DFT (r2SCAN) gives an O atom (bonded to 3 Ga at 1.86 to 2.07 Å) in amorphous Ga-Zn oxide (Ga:Zn = 5:1) (defect-free, quenched sample 1) (remark: such values missed their lab check; a learned potential made the glass) a nuclear quadrupole coupling constant C_Q of ¹⁷O of -4.66 MHz and an EFG asymmetry parameter η of 0.69.

ωB97M-V//r2SCAN+rVV10 gives the reaction N-H* + Si(nPr)Cl3 → N-Si(nPr)Cl2* + HCl (Si(nPr)Cl3 = trichloro(propyl)silane) on amorphous Si3N4 film surface with NH2 and NH site densities of 4.3 and 4.3 nm⁻², respectively (slab cell with a surface area of 1.16 nm²) (remark: not checked against measurements; its edge-sharing tetrahedra may be unusually reactive; one patch of a glass that a learned potential made; the slab has a lower form) a ΔE_rxn (separated reactants → adsorbed products) of -0.46 eV, a reaction energy between isolated reactants and isolated products of -0.20 eV and an energy required to desorb the gaseous product of 0.26 eV.

r2SCAN on r2SCAN+rVV10 geometries gives an N atom (in C9H24NO3Si, which has no bond to the surface; bonded to 3 H and C; donating an H bond to O) of reacted (3-aminopropyl)triethoxysilane (turned into C9H24NO3Si (with H from the slab, with no bond to the surface)) on Ru(0001)-(1×1)-H with H in all fcc hollows (coverage = 0.63/nm2) (remark: other products may be lower; a charge-transfer final state, so the main line may lie higher) an atoms-in-molecules (AIM) charge on N with the core vacancy present and its charge counted of -1.37 e and a change in adsorbate Bader electron population from the ground state to the core-hole state (overestimates electron transfer) of 0.46.

ωB97M-V/SMD//B3LYP-D4 gives aqueous-phase hydrolysis by H2O of the Si–O bond of the SiO_xN_y model cluster Si(NHSiH3)2(OH)-OSiH3 (associative pathway in pure water, 3 extra explicit H2O) (remark: this method missed its lab check) a complexation free energy at 25 °C (reactant complex minus separated reactants) of 16.8 kJ mol⁻¹, a G_rel of the intermediate (adduct, 25 °C, separated reactants as reference) of 87.1 kJ mol⁻¹ and a Gibbs free energy change from the separated reactants to the product complex at 25 °C of 29.0 kJ mol⁻¹.

CCSD(T)//PBE0-D3(BJ) gives the gas-phase reaction [ZnMeF]2 → 2 ZnMeF (remark: not checked against measurements) a ΔH_diss(298 K) of 121.8 kJ mol⁻¹.

PBEsol ΔSCF on r2SCAN+rVV10 geometries predicts that a surface N atom (bonded to 6 Mo; 2.3 Å below the surface's top heavy atom; one of 8 alike) of bare β-Mo2N(001) (remark: its lab check passed, but had no case like this) has a N 1s core-level binding energy relative to E_F (calibrated against one experimental peak) of 398.59 eV and a N 1s BE shift from the substrate signal of 0.17 eV.

DFT (r2SCAN) predicts that Cl occupying Ti sites at the (101) twin plane in C54 TiSi2 (coverage of 2.49 solute atoms per nm², with c the longest axis and a the shortest) has a min. Cl-Si interatomic distance, d_min of 2.25 angstrom, a min. Cl-Ti interatomic distance, d_min of 2.48 angstrom, a Bader partial charge on the Cl solute of -0.88 e and an expansion normal to the boundary relative to the clean boundary of 0.16 angstrom.

r2SCAN-D4//ωB97X-D3(BJ) gives the gas-phase ion-pair formation e⁻ + Te(NMe2)2 → Te(NMe2)⁺ + NMe2⁻ + e⁻ (remark: not checked against measurements) a thermodynamic threshold (T = 0 K) of 8.52 eV.

r2SCAN+SOC predicts that La3Ir2 (R-3) (r2SCAN structure) (remark: the structure isn't fully relaxed) has an average Fermi velocity of 1.94 ×10⁵ m/s.

optB88-vdW//rev-vdW-DF2 gives the dissociation of adsorbed SiCl into adsorbed Cl and Si on Ni(111) (remark: the same calculation in rev-vdW-DF2 missed its lab check) a reaction barrier measured from the adsorbed reactant of 0.64 eV.

DFT-PBEsol predicts that (Sc, H) co-doped anatase TiO2 (1 Sc_Ti + 1 H_i in 8 f.u.) (Cm symmetry, lowest in energy of the configurations tested, zero-stress cell, axes as in ideal anatase (a ≤ b), single domain at constant strain and 0 K) (remark: the same calculation in r2SCAN+rVV10 missed its lab check) has a Tr(ε_static)/3 of 48.2, a total (electronic + ionic) dielectric constant along a of 59.8, a total (electronic + ionic) dielectric constant along b of 59.6 and a zero-frequency relative permittivity for E ∥ c of 25.0.

scalar-relativistic CCSD(T) gives an isolated pair of neutral Rb and I atoms (lowest electronic state found, classical scattering by the repulsive part of the potential, by centre-of-mass energy) (remark: not checked against measurements) a momentum-transport cross section for collisions at 100 eV of 5.91 Å², a momentum-transport cross section for collisions at 300 eV of 3.53 Å², a momentum-transport cross section for collisions at 1000 eV of 1.88 Å² and a momentum-transport cross section for collisions at 3000 eV of 0.985 Å².